First-principles data

Crystal  Space group  Theory  Result
VMnFe$_{4}$Si$_{2}$  R-3m  r2SCAN  E$_{f}$ -0.28 eV atom⁻¹
Mo$_{2}$CoPt  Pmmm  r2SCAN  free-carrier plasma energy without interband screening 4.76 eV; minimum principal-axis bare plasma energy ħω_p,min 3.65 eV; lowest plasmon excitation energy 13.74 eV; plasmonic figure of merit −ε′/ε″ at 633 nm 0.09; fraction of incident sunlight absorbed by an opaque specimen 33 %; light transmittance τ$_{v}$ of a 10 nm layer 11 %